Crystal & System & Functional & Remark & Ionization energy [eV] \\
\hline
MoW$_{3}$S$_{2}$Se$_{6}$ & free-standing 2D crystal & HSE06@PBE & doubtful & 5.27 \\
SnBrI & free-standing 2D crystal, at the lattice parameters of PbBrI & PBE & doubtful & 6.47 \\